DFT results

We ran HSE06 on AgCuZnSiS4 in I-4, No. 82 and found that its theoretical band-gap energy is 2.38 eV.
We ran r²SCAN on CdZn5S4Te2 in P3m1, No. 156 and found that its unit-cell parameter a is 4.040 angstrom, its lattice constant c is 19.90 angstrom, its crystal density is 4.858 g/cc and its ⟨dNN⟩ is 2.422 angstrom.
When CaAu2InS4 in I-42m, No. 121 is calculated with BEEF-vdW, the theoretical band-gap energy is 0.00 eV.
When Cu2Si in Fm-3m is calculated with PET-OMat-S (machine-learned potential) (remark: without LO-TO splitting), the highest optical phonon frequency at Γ is 324 cm⁻¹.